Simulation summary

crystal, space group, theory, CBM effective mass [m0]
In1 O7 Sc1 Zn4, P63/mmc, DFT-LDA, 0.20